Simulation summary

## vacancy-compensated C-doped ZrO₂ in the antipolar Pbca phase (anion sites 3.12% C, O sites 3.12% vacant), no applied stress or strain, modeled with a Zr₃₂C₂O₆₀ cell
r2SCAN+rVV10 results
mean Zr charge state from Bader partitioning, positive for electron loss: 2.65 e
mean O charge state from Bader partitioning, positive for electron loss: -1.35 e
mean C charge state from Bader partitioning, positive for electron loss: -1.92 e

## antipolar orthorhombic (Pbca) ZrO2 with S on 6.25% of the anion sites, no applied stress or strain, modeled with a Zr₃₂O₆₀S₄ cell
r2SCAN+rVV10 results
mean Zr charge state from Bader partitioning, positive for electron loss: 2.65 e
mean O charge state from Bader partitioning, positive for electron loss: -1.34 e
mean S charge state from Bader partitioning, positive for electron loss: -1.13 e